Calculated properties

VSe2 (R3m), at 4 GPa by MGGAC => calculated electronic band gap 0.00 eV
Hf2PtSe4Te2 (Cm) by r²SCAN+D3(BJ) => cell volume per atom 25.8 A^3/atom
YLiSTe (R-3m) by HSE06 => cell volume per atom 24.9 A^3/atom
ZrV2O4 (Imma) by HSE06 => calculated electronic band gap 2.63 eV